Computed values

Calculations on Fe substituting for Ga near the interface of Al2O3 on GaN(0001) (3.4 Å into the GaN from interface 1, the Ga face, (0001), of GaN against Al2O3) with r2SCAN (remark: one site in one model; shallow levels aren't counted) yield a stable charge from the valence band maximum to the conduction band minimum of GaN of 0.00 e.